First-principles data

- amorphous In-Zn oxide (In:Zn = 2:1), 13 non-hydroxyl O atoms (those within 4 Å of the defect) at interstitial H (charge +1; as a hydroxyl; nearest metals In at 2.7 Å, In at 2.8 Å, Zn at 2.8 Å, In at 2.9 Å and In at 3.1 Å): r2SCAN meta-GGA (remark: not checked against measurements; a learned potential made the glass; without the cell's charged background, about 0.2 eV higher per unit of positive charge) average initial-state O 1s core-level binding energy shift relative to the same atoms in the defect-free structure 0.08 eV
- amorphous In-Ga-Zn-O (In:Ga:Zn = 2:3:1), O atom (bonded to 1 In and 2 Ga; 2.33 Å from the defect) at an O vacancy (charge +2; the missing O was bonded to 4 In; nearest metals In at 2.2 Å, In at 2.4 Å, In at 2.6 Å, Ga at 2.7 Å and In at 2.8 Å): LAK on r2SCAN geometries (remark: such values missed their lab check; a learned potential made the glass) ¹⁷O quadrupolar coupling constant C_Q 4.08 MHz
- oxidative addition reaction Co(CH2CHCH2)(CO)2 + SiH2Cl2 → Co(CH2CHCH2)(SiH2Cl)Cl(CO)2 in the gas phase: r2SCAN-D4//ωB97X-D3(BJ) (remark: the same calculation in ωB97M-V missed its lab check on transition metals' reaction enthalpies; a species has a lower, rearranged form; the path may end in a higher isomer of the product) enthalpy change of the reaction at 298 K -0.1 kJ/mol
- gallium zinc oxide (amorphous, 5 Ga per 1 Zn), H atom (neighbours Ga at 1.54 Å (which has 3 O), Zn at 2.23 Å (4 O); nearest O at 2.63 and 2.66 Å) at an O vacancy holding one H (charge 0; as H on metal; the missing O was bonded to 2 Ga and 1 Zn; nearest metals Ga at 1.6 Å, Zn at 2.1 Å, Ga at 2.8 Å, Ga at 3.1 Å and Ga at 3.2 Å): LAK on r2SCAN geometries (remark: not checked against measurements; a learned potential made the glass; this form is never the stable one in HSE06) Fermi contact term of the ¹H hyperfine interaction 5.7 MHz, smallest-magnitude principal value of the ¹H hyperfine tensor 4.5 MHz, ¹H hyperfine coupling tensor principal component (intermediate in magnitude) 4.9 MHz, A_max(¹H) (hyperfine principal value of largest magnitude) 7.6 MHz
- amorphous In-Ga-Zn-O (In:Ga:Zn = 3:2:1), In atom (bonded to 5 O; 3.51 Å from the defect) at an O vacancy holding one H (charge -1; as H on metal; the missing O was bonded to 2 In and 1 Ga; nearest metals Ga at 1.9 Å, In at 2.3 Å, In at 2.3 Å, In at 3.3 Å and In at 3.5 Å): r2SCAN meta-GGA (remark: not checked against measurements; a learned potential made the glass; it may ionize in a larger cell; metals trap two of the electrons, and in HSE06 such forms are almost never as stable as charge +1; without the cell's charged background, about 0.2 eV higher per unit of positive charge; with the core hole its sign may differ) In 1s binding energy shift in the initial-state approximation, relative to the In mean in the pristine film 0.25 eV, In 1s binding energy shift in the initial-state approximation, relative to the same atom without the defect 0.19 eV
- diamond cubic silicon (No. 227), pair made of substitutional Pt and a F interstitial (Pt_Si–F_i), spin-polarized, total moment 0 μB at charge state +1 and 1 μB at charge state 0, not the lowest-energy structure but a metastable one at charge state +1: HSE06 hybrid DFT (+1/0) CTL above the VBM 0.59 eV, (+1/0) CTL below the CBM 0.55 eV
- aluminum nitride (No. 186), (10-10) cleavage with Se replacing N atoms at the fracture plane, wurtzite, 1.62 Se atoms/nm² (1 per 4 primitive surface cells), charge-neutral supercell, cleaved across an interlayer spacing of 1.79 Å, both faces terminated by Al and N: PBEsol on rescaled r2SCAN geometries (remark: not checked against measurements) change in rigid work of separation per Se atom relative to the pure crystal -3.83 eV, ideal cleavage strength (rigid separation, estimated at the opening where the r2SCAN stress peaks) 37.2 GPa, relative change in maximum cleavage stress with respect to the pristine crystal, estimated at the separation where the r²SCAN traction peaks -11.6 %
- hydroxylated monoclinic HfO2(-111), with 2.3 terminal OH, 2.3 bridging OH and 2.3 H2O per nm², F atom (bonded to 2 Hf of the surface) of reacted XeF2 (split into Xe (with no bond to the surface) and 2 × F (on Hf)), coverage 0.76 per nm²: r2SCAN ΔSCF on r2SCAN+rVV10 geometries (remark: its lab check passed, but had no case like this; other products may be lower) F 1s core-level binding energy (CLBE, from the surface's pre-adsorption vacuum level, aligned to one measured peak) 689.58 eV
- hydroxylated α-cristobalite SiO2(101) (single silanols, 4.9 OH/nm²), gain peak (mostly the bend of OH bonded to Hf and Si) in the infrared difference spectrum (after less before, reacting groups only, field normal to the surface, 20 cm-1 line width) of the step O-HfI3* + H2O → O-HfI2(OH)* + HI (earlier: HfI4 binds at O-H and loses I as HI), cell covering 1.6 square nanometres: r2SCAN+rVV10 (remark: such values missed their lab check in r2SCAN+rVV10; the product may have lower forms) harmonic frequency 1172 cm⁻¹
- oxygen vacancy (V_O) in the vicinity of the β-Ga2O3(-201)/amorphous SiO2 interface, 1.0 Å into β-Ga2O3 from interface 1, site bonded to 3 Ga: HSE06 hybrid DFT (remark: one site in one model) total spin moment in charge state 0 0.00 Bohr magnetons, d(Ga–Ga), shortest across the vacancy in the 0 charge state 2.44 Å
- indium zinc oxide (amorphous, 1 In per 2 Zn), Zn atom (bonded to 4 O at 1.95 to 1.99 Å) (the higher in coupling of 2 such), non-defective cell, melt-quench realization 7: LAK on r2SCAN geometries (remark: such values missed their lab check; a learned potential made the glass) ⁶⁷Zn quadrupolar coupling constant C_Q 22.1 MHz
- gaseous WF3, name: tungsten trifluoride: binary-encounter-Bethe (BEB) theory on G0W0 levels//ωB97X-D3(BJ) (remark: not checked against measurements; a ground state's spin is unsure) k_ion (Maxwellian electrons, kBT = 2 eV) 2.1e-16 m³/s, k_ion (Maxwellian electrons, kBT = 3 eV) 1.5e-15 m³/s, k_ion (Maxwellian electrons, kBT = 5 eV) 9.4e-15 m³/s, k_ion (Maxwellian electrons, kBT = 10 eV) 5e-14 m³/s
- amorphous In-Ga-Zn-O (In:Ga:Zn = 1:4:1), Ga atom (bonded to 4 O and 1 H; to 5 O without the defect; 1.90 Å from the defect) at an O vacancy holding two H (charge +2; as one H on metal and a hydroxyl; the missing O was bonded to 2 Ga and 1 Zn; nearest metals Ga at 1.8 Å, Ga at 1.9 Å, Zn at 2.6 Å, Ga at 2.9 Å and Ga at 3.7 Å): HSE06 on r2SCAN geometries (remark: such values missed their lab check; a learned potential made the glass) NQCC C_Q for Ga-71 25.3 MHz
- amorphous In-Ga-Zn-O (In:Ga:Zn = 3:1:2), O atom (bonded to 3 In and 1 Zn; 3.23 Å from the defect) at an O vacancy with one H 4.4 Å away (charge -1; as H on metal; the missing O was bonded to 3 In; the metals nearest to the vacant site are In at 1.5 Å, In at 2.2 Å, Ga at 2.5 Å, In at 2.7 Å and In at 3.5 Å): LAK on r2SCAN geometries (remark: such values missed their lab check; a learned potential made the glass; it may ionize in a larger cell; metals trap two of the electrons, and in HSE06 such forms are almost never as stable as charge +1; includes a lasting rearrangement of the glass) ¹⁷O quadrupolar coupling constant C_Q 2.42 MHz
- regular Si-O bond near the interface of SiO2 on Si0.75Ge0.25(001) strained to Si, 0.6 Å into the Si0.75Ge0.25 from interface 1, total charge 0, reaction: Si-O + HF → Si-F + H-O: r2SCAN+rVV10 (remark: one path at one site in one model; not checked against measurements) ETS − EIS 1.05 eV, reverse barrier 0.36 eV, reaction energy ΔEr (EFS − EIS) 0.69 eV
- uncoated GaN(10-10) substrate, ordered monolayer of the thiol C4H10S (R-SH → RS* + H*, R = butyl, H* on a surface anion), 2-molecule cell, 4.06 molecules/nm²: rev-vdW-DF2 (remark: not checked against measurements) monolayer formation energy per molecule from the uncoated substrate and the vapor (negative values favorable) -2.96 eV, SAM formation energy per area vs the unfunctionalized surface and gas-phase precursor (favorable when negative) -12.0 eV/nm²
- zircon-type hafnium silicate, substitutional La on the Hf site (LaHf), charge +1, spin 1, about C1 symmetry, nucleus: La with 8 O at 2.31 to 2.46 Å, part of the defect, 4.84 Å from the atom with the most spin: DD-PBE0 on HSE06 geometries (remark: the defect's images may have set the spin's place) local spin population from Voronoi analysis 0.007 electrons
- dissociation of adsorbed OH into adsorbed H and O on Si-terminated Mo3Si(110) precovered with 11.8 O per nm², 1.35 nm² of surface per periodic cell: harmonic transition-state theory on optB88-vdW//rev-vdW-DF2 (remark: the same calculation in rev-vdW-DF2 missed its lab check on clean surfaces' barriers; the surface itself rearranges; the layer has a lower arrangement that the search missed; the layer rearranges into a higher form than its reference, and a lower one may exist) log10 of the rate constant of the forward reaction in s⁻¹ at 200 °C -2.0, log10 of the rate constant of the forward reaction in s⁻¹ at 300 °C 0.5, log10 of the rate constant of the forward reaction in s⁻¹ at 400 °C 2.3
- wurtzite ZnO (P63mc), Ag on Zn's site next to a vacancy of Zn, charge +1, spin 1, about C1 symmetry, nucleus: Ag with 4 O at 1.89 to 2.25 Å, part of the defect, 4.67 Å from the atom with the most spin: HSE06 hybrid DFT (remark: transition-metal guests' couplings missed their lab check; the ground state is unsure) isotropic ¹⁰⁷Ag hf constant 2.69 MHz, ¹⁰⁷Ag dipolar hyperfine coupling T (A∥ = a_iso + 2T) -7.01 MHz
- reaction Al(CH3)2Cl* → Al(CH3)Cl* + CH3* on Al-terminated γ-TiAl(110) precovered with 4.4 N(CH3)2 per nm², 1.37 nm² of surface per periodic cell: rev-vdW-DF2 (remark: this method missed its lab check on clean surfaces' barriers; it binds differently on the clean surface) change in apparent activation energy relative to the clean surface, both measured from the gas phase 1.80 eV
- hafnium diboride (No. 191), substitutional Ni on the Hf site (NiHf): optB86b-vdW on r2SCAN geometries (remark: not checked against measurements; may not be converged with the cell's size) dissolution energy of Ni with elemental bulk Ni and Hf as reference states 4.36 eV
- HBr/α-MoO3(010) adsorption system (1.5 molecules nm⁻², initially clean surface), simulation cell with a 1.29 nm² cross-section parallel to the surface: r2SCAN+rVV10 (remark: the slab may be too thin) avg. Bader partial charge, added Br on 1 H -0.14 e, average Br-H distance for added Br with 1 bonded H neighbors 1.427 Å
- reaction (EtCp)* → cyclo[C(CHCH3)CHCHCHCH]* + H* on Al-terminated Ni2Al3(10-11): rev-vdW-DF2 (remark: this method missed its lab check) forward activation barrier from the adsorbed reactant 1.02 eV
- Pt(CH2CHCH2)2 adsorbed on Si-terminated PtSi(011) (axes b < a < c) carrying 5.7 preadsorbed Cl per nm², 1.58 nm² of surface per periodic cell: rev-vdW-DF2 (remark: this method missed its lab check on clean surfaces) Ead (negative = bound) -0.66 eV, weakening of adsorption relative to the clean surface (positive if weaker) 3.22 eV
- MoOF4* → MoF4* + O* on Mo(110) already carrying 10.7 × 10¹⁴ F adatoms/cm², 1.12 nm² of surface per periodic cell: optB88-vdW//rev-vdW-DF2 (remark: the same calculation in rev-vdW-DF2 missed its lab check on clean surfaces' barriers; the layer has a lower arrangement that the search missed; the layer rearranges into a higher form than its reference, and a lower one may exist; the barrier may be far too high, as the top wasn't joined to the reactant; no saddle, as the path falls straight to the products) peak energy of the proposed reaction pathway with respect to the gaseous reactant -1.98 eV
- monoclinic ZrO2 (P21/c), C on O's site next to Hf on Zr's site, charge -1, spin 1/2, on the O site with 4 Zr at a mean 2.21 Å, about C1 symmetry, nucleus: Hf with 6 O at 2.08 to 2.25 Å and 1 C at 2.23 Å, part of the defect, 2.23 Å from the atom with the most spin: r2SCAN on HSE06 geometries (remark: this charge is never the stable one) local spin population from Voronoi analysis -0.004 electrons
- O on C's site with added H near the interface of nitrided SiO2 on the polar faces of 4H-SiC, 0.9 Å inside 4H-SiC at interface 1 with nitrided SiO2 (Si face, (0001)): HSE06 hybrid DFT (remark: one site in one model; shallow levels aren't counted) stable charge state at the VBM of 4H-SiC 3 e, stable charge state for EF at the 4H-SiC conduction band minimum -1 e
- monoclinic (P21/c) HfO2 with La on 9.38% of the cation sites and V on 9.38% of the cation sites, stress-free, one quasi-random Hf26La3V3O64 cell: DFT (PBEsol) mean static k value at fixed strain 24.1, smallest principal static relative permittivity, strain-clamped 19.4, intermediate principal component of the static permittivity tensor (clamped) 25.4, highest principal static relative permittivity at constant strain 27.6
- Ge(100)-(2×1):H (one H on each dimer atom) with 4.7 H per nm² replaced by Br, reaction H(surface) + 1/2 Br2(g) → Br(surface) + 1/2 H2(g), simulation cell with a 1.28 nm² cross-section parallel to the surface: RPBE//r2SCAN+rVV10 (remark: r2SCAN+rVV10 missed its lab check on metals) average reaction energy from zero to this coverage -1.09 eV
- SnSe2-supported SnSSe layer (S-Sn-Se bottom to top) in AbC AbC registry, stacking listed bottom to top, anions in uppercase, layers strained to a common in-plane lattice constant: optB86b-vdW (remark: not checked against measurements) valence band maximum with respect to the top-surface vacuum level -5.842 eV, E_CBM − E_vac (top side) -5.337 eV
- beta-gallium oxide, pair made of substitutional F on the O site and substitutional Fe on the Ga site (FO–FeGa), charge 0, spin 2, on the O site with 3 Ga at a mean 1.91 Å and the Ga site with 6 O at a mean 2.00 Å, about C1 symmetry: HSE06 hybrid DFT total spin population on the F atoms 0.03 electrons, total spin population on the Fe atoms 3.70 electrons, total spin population on the Ga atoms 0.02 electrons, total spin population on the O atoms 0.25 electrons
- alpha-Al2O3 (R-3c), Ca on Al's site next to Mg on Al's site, charge -1, spin 1/2, about C1 symmetry, nucleus: Ca with 6 O at 2.08 to 2.33 Å, part of the defect, 2.12 Å from the atom with the most spin: r2SCAN on HSE06 geometries (remark: the isotropic part lacks core polarization) ⁴³Ca Fermi contact coupling -12.4 MHz, anisotropic ⁴³Ca hyperfine constant b (A∥ = a + 2b) -4.53 MHz